First-principles data

* Ti6Co5Ga intermetallic (space group Immm): r²SCAN nearest neighbours (Ti–Co) 2.58 Å, nearest neighbours (Ti–Ga) 2.65 Å
* SnGe3Se4 (space group Pm): r²SCAN+rVV10 nearest neighbours (Ge–Se) 2.54 Å, nearest neighbours (Sn–Se) 2.73 Å